When VAlO4 (space group #63) is calculated with DFT (r2SCAN), the mean Bader basin volume (Al) is 3.3 Å³, the mean Bader basin volume (V) is 7.4 Å³ and the mean Bader basin volume (O) is 13.5 Å³.
We ran DFT (r2SCAN) on In4Zn2Sr3 (space group #12) and found that its mean Bader basin volume (Sr) is 21.3 Å³, its mean Bader basin volume (Zn) is 25.1 Å³ and its mean Bader basin volume (In) is 35.8 Å³.
We ran DFT (r2SCAN) on PdNi3TiZrHfAs4 (space group #6) and found that its mean Bader basin volume (Hf) is 13.5 Å³, its mean Bader basin volume (Zr) is 13.6 Å³, its mean Bader basin volume (Ti) is 10.3 Å³, its mean Bader basin volume (Ni) is 13.1 Å³, its mean Bader basin volume (Pd) is 16.9 Å³ and its mean Bader basin volume (As) is 20.3 Å³.
When Rb2NaAuF6 (space group I4/m) is calculated with DFT (r2SCAN), the mean Bader basin volume (Rb) is 24.9 Å³, the mean Bader basin volume (Na) is 7.8 Å³, the mean Bader basin volume (Au) is 16.3 Å³ and the mean Bader basin volume (F) is 15.6 Å³.
When AuSH (space group #39) is calculated with r²SCAN+rVV10, the mean Bader basin volume (Au) is 25.8 Å³, the mean Bader basin volume (H) is 5.2 Å³ and the mean Bader basin volume (S) is 22.5 Å³.
When YHfCu4 (space group P4/mmm) is calculated with DFT (r2SCAN), the mean Bader basin volume (Y) is 15.1 Å³, the mean Bader basin volume (Hf) is 14.2 Å³ and the mean Bader basin volume (Cu) is 16.8 Å³.
When Pd5Mg3 (space group #65) is calculated with DFT (r2SCAN), the mean Bader basin volume (Mg) is 5.4 Å³ and the mean Bader basin volume (Pd) is 21.4 Å³.
When BiAg2KCl6 (space group #146) is calculated with r²SCAN+rVV10, the mean Bader basin volume (K) is 21.1 Å³, the mean Bader basin volume (Ag) is 19.9 Å³, the mean Bader basin volume (Bi) is 21.0 Å³ and the mean Bader basin volume (Cl) is 31.1 Å³.
We ran DFT (r2SCAN) on Mo3RhB3 (space group Cmcm) and found that its mean Bader basin volume (Mo) is 12.7 Å³, its mean Bader basin volume (Rh) is 14.2 Å³ and its mean Bader basin volume (B) is 8.0 Å³.
We ran r²SCAN+rVV10 on Bi4Y5Se (space group #87) and found that its mean Bader basin volume (Y) is 17.2 Å³, its mean Bader basin volume (Bi) is 43.8 Å³ and its mean Bader basin volume (Se) is 35.5 Å³.
When NbAl10 (space group Fd-3m) is calculated with DFT (r2SCAN), the mean Bader basin volume (Nb) is 25.6 Å³ and the mean Bader basin volume (Al) is 16.9 Å³.
We ran r²SCAN+rVV10 on USc2K2S6 (space group #12) and found that its mean Bader basin volume (K) is 21.6 Å³, its mean Bader basin volume (Sc) is 10.2 Å³, its mean Bader basin volume (U) is 19.3 Å³ and its mean Bader basin volume (S) is 32.3 Å³.
When SnZn5Ag4 (space group #71) is calculated with DFT (r2SCAN), the mean Bader basin volume (Ag) is 19.1 Å³, the mean Bader basin volume (Zn) is 14.3 Å³ and the mean Bader basin volume (Sn) is 24.2 Å³.
When PdMgSm (space group #189) is calculated with DFT (r2SCAN), the mean Bader basin volume (Sm) is 21.2 Å³, the mean Bader basin volume (Mg) is 8.6 Å³ and the mean Bader basin volume (Pd) is 37.3 Å³.
When Bi3SbS6 (space group #36) is calculated with r²SCAN+rVV10, the mean Bader basin volume (Bi) is 22.7 Å³, the mean Bader basin volume (Sb) is 23.8 Å³ and the mean Bader basin volume (S) is 28.4 Å³.
We ran DFT (r2SCAN) on Sb7O5F11 (space group #5) and found that its mean Bader basin volume (Sb) is 19.6 Å³, its mean Bader basin volume (O) is 13.3 Å³ and its mean Bader basin volume (F) is 14.9 Å³.
We ran DFT (r2SCAN) on Sn5Ag (space group #65) and found that its mean Bader basin volume (Ag) is 21.2 Å³ and its mean Bader basin volume (Sn) is 27.3 Å³.
We ran DFT (r2SCAN) on Ag2F3 (space group #15) and found that its mean Bader basin volume (Ag) is 17.2 Å³ and its mean Bader basin volume (F) is 12.9 Å³.
When C10H8N2O6V2Zn (space group #2) is calculated with r²SCAN+rVV10, the mean Bader basin volume (N) is 12.8 Å³, the mean Bader basin volume (H) is 5.6 Å³, the mean Bader basin volume (Zn) is 10.0 Å³, the mean Bader basin volume (V) is 7.8 Å³, the mean Bader basin volume (C) is 10.2 Å³ and the mean Bader basin volume (O) is 17.5 Å³.
We ran r²SCAN+U on MgNiMnO(PO4)2 (space group Pnma) and found that its mean Bader basin volume (Mg) is 5.5 Å³, its mean Bader basin volume (Ni) is 8.7 Å³, its mean Bader basin volume (Mn) is 6.9 Å³, its mean Bader basin volume (P) is 2.7 Å³ and its mean Bader basin volume (O) is 13.9 Å³.
When VHfCrO6 (space group #102) is calculated with r²SCAN+U, the mean Bader basin volume (Cr) is 7.7 Å³, the mean Bader basin volume (Hf) is 9.9 Å³, the mean Bader basin volume (V) is 6.2 Å³ and the mean Bader basin volume (O) is 12.0 Å³.
We ran r²SCAN+U on ScNi2Na3O6 (space group #12) and found that its mean Bader basin volume (Na) is 7.6 Å³, its mean Bader basin volume (Ni) is 8.0 Å³, its mean Bader basin volume (Sc) is 8.2 Å³ and its mean Bader basin volume (O) is 13.1 Å³.
We ran r²SCAN+rVV10 on Bi3Sn3La2 (space group #47) and found that its mean Bader basin volume (La) is 23.4 Å³, its mean Bader basin volume (Sn) is 29.5 Å³ and its mean Bader basin volume (Bi) is 32.7 Å³.
We ran DFT (r2SCAN) on Pt2Rh5Mn (space group #139) and found that its mean Bader basin volume (Mn) is 9.7 Å³, its mean Bader basin volume (Rh) is 14.3 Å³ and its mean Bader basin volume (Pt) is 15.6 Å³.